[rev-vdW-DF2] one O atom filling a monovacancy 2.2 Å beneath the Nb(110) surface, optimized geometry has O off its nominal site (remark: this method missed its lab check on pure metals; metastable, as a structure with a displaced host atom lies lower): reaction energy for substituting O for Nb, consuming H2O(g) and releasing H2(g) and Nb(s) = 0.54 eV, impurity segregation energy, E(this site) − E(same site type 4.6 Å deep) = 0.29 eV
[PBEsol (partly with r2SCAN force constants) + T-matrix and Boltzmann transport] beta-SiC, substitutional iron impurity at the silicon site (Fe_Si), charge state -1, 5 unpaired electrons, free-carrier scattering neglected, defect concentration 1 × 10²⁰ cm⁻³ (remark: the same calculation in r2SCAN missed its lab check on dopants that give free carriers; leaves out scattering by the defect's spin or reorientation; may not be converged in the phonon mesh): LTC at 300 K with the defect modelled solely by its mass difference ΔM = 306 W/(m K)
[PBEsol + Boltzmann transport with a constant mean free path] L12 Pt3Zn (space group Pm-3m), r2SCAN structure (remark: not checked against measurements): transverse orbital magnetoresistance Δρ/ρ at Bλ = 100 T nm (averaged over three axes) = 0.85 %, transverse orbital magnetoresistance Δρ/ρ at Bλ = 1000 T nm (averaged over three axes) = 33 %, longitudinal orbital MR (three-axis average, field × mean free path = 100 T nm) = 0.36 %, longitudinal orbital MR (three-axis average, field × mean free path = 1000 T nm) = 9.9 %
[DFT (LDA)] In-doped, O-deficient anatase TiO2 (2 In_Ti + 1 V_O in 12 f.u.), most stable ordering identified (P1), optimized at zero stress, undistorted anatase axes labeled so that a ≤ b, single-domain state at 0 K and fixed strain (remark: the same calculation in r2SCAN+rVV10 missed its lab check): lowest principal static dielectric constant = 21.4, middle eigenvalue of the static dielectric tensor = 35.5, maximum principal static relative permittivity = 43.8